DFT results

Task: estimate the r2SCAN result for ScAu4In (space group Cmmm, #65).
Answer: ε_2 at 3 eV excluding the intraband (Drude) term 15 and ε_2 at 5 eV excluding the intraband (Drude) term 7.8

Q: What does r2SCAN+rVV10 give for Cs2Tl12O7 (space group P-3, #147)?
A: The mean Bader basin volume V_Bader of Cs is 33.2 Å³, the mean Bader basin volume V_Bader of Tl is 29.7 Å³ and the mean Bader basin volume V_Bader of O is 13.5 Å³.

Q: What does r2SCAN+U give for Cr2P3O10 (space group P2_1/m, #11)?
A: The mean Bader basin volume V_Bader of Cr is 8.8 Å³, the mean Bader basin volume V_Bader of P is 2.8 Å³ and the mean Bader basin volume V_Bader of O is 14.5 Å³.

Task: estimate the r2SCAN result for BaRhCu2 (space group R3m).
Answer: ε_2 at 3 eV excluding the intraband (Drude) term 8.8 and ε_2 at 5 eV excluding the intraband (Drude) term 3.9